First-principles data

baddeleyite-type hafnium oxide, molybdenum-on-hafnium substitution (MoHf), charge 0, spin 1, about C1 symmetry, nucleus: O with 1 Mo at 2.01 Å and 2 Hf at 2.06 to 2.15 Å, 2.01 Å from the atom with the most spin | r2SCAN on HSE06 geometries | ¹⁷O C_Q -2.24 MHz | local spin population from Voronoi analysis 0.053 electrons
sapphire (alumina), vacancy on the aluminum sublattice (VAl), charge -1, spin 1, about C1 symmetry, nucleus: O with 3 Al at 1.77 to 1.84 Å, 3.12 Å from the atom with the most spin | DD-PBE0 on HSE06 geometries (remark: the sign means little, as η is near 1) | ¹⁷O C_Q -2.03 MHz
alpha-quartz SiO2 (P3221), interstitial Pt, charge -1, spin 1/2, about C1 symmetry, nucleus: O with 2 Si at 1.61 to 1.72 Å, 2.84 Å from the atom with the most spin | r2SCAN on HSE06 geometries (remark: this charge is never the stable one) | ¹⁷O C_Q -4.02 MHz | local spin population from Voronoi analysis 0.044 electrons